Calculated properties

- La2S6TbTl3 (C2/m): DFT-HSE06 (remark: 4f levels left out) calculated lowest direct bandgap 2.73 eV, bandgap calculated with spin–orbit coupling (SOC) 2.32 eV, calculated direct band gap with SOC 2.65 eV
- Ba2MoNdO6 (P-1): DFT-HSE06 (remark: 4f levels left out) calculated lowest direct bandgap 1.31 eV
- AcRbS4Ti (P21/m): DFT-HSE06 calculated lowest direct bandgap 3.30 eV, bandgap calculated with spin–orbit coupling (SOC) 3.23 eV, calculated direct band gap with SOC 3.29 eV
- C11H9N5O (P21): r2SCAN+rVV10 calculated lowest direct bandgap 3.37 eV
- C8H6MoO3 (P21/c): DFT-HSE06 calculated lowest direct bandgap 4.48 eV, bandgap calculated with spin–orbit coupling (SOC) 4.47 eV
- ordered SrI0.5Cl1.5 (Amm2): DFT-HSE06 calculated lowest direct bandgap 5.31 eV, bandgap calculated with spin–orbit coupling (SOC) 5.04 eV, calculated direct band gap with SOC 5.04 eV
- C15H13N3O5 (P-1): DFT-HSE06 calculated lowest direct bandgap 2.69 eV, bandgap calculated with spin–orbit coupling (SOC) 2.67 eV
- BeCl3Fr (C2/m): DFT-HSE06 calculated lowest direct bandgap 7.06 eV, bandgap calculated with spin–orbit coupling (SOC) 6.94 eV, calculated direct band gap with SOC 7.00 eV
- AuCl4K2 (P4/mmm): DFT-HSE06 calculated lowest direct bandgap 1.79 eV, bandgap calculated with spin–orbit coupling (SOC) 1.72 eV
- La2O5Se (Pc): DFT-r2SCAN calculated lowest direct bandgap 4.04 eV
- C26H20Eu2N4O18 (P-1): r2SCAN+rVV10 calculated lowest direct bandgap 0.65 eV
- HfNa2O11Si4 (C2/c): DFT-HSE06 calculated lowest direct bandgap 6.54 eV, bandgap calculated with spin–orbit coupling (SOC) 6.45 eV, calculated direct band gap with SOC 6.54 eV
- Mn2O8Ti3 (C2/m): DFT-HSE06 calculated lowest direct bandgap 2.97 eV
- TlPuTiCl6 (C2/c): r2SCAN+U+rVV10 calculated lowest direct bandgap 0.75 eV, bandgap calculated with spin–orbit coupling (SOC) 0.81 eV
- BaFLaSe2 (P4/nmm): DFT-HSE06 calculated lowest direct bandgap 0.90 eV, bandgap calculated with spin–orbit coupling (SOC) 0.76 eV, calculated direct band gap with SOC 0.76 eV
- CdKLiO2 (C2/m): DFT-r2SCAN calculated lowest direct bandgap 1.72 eV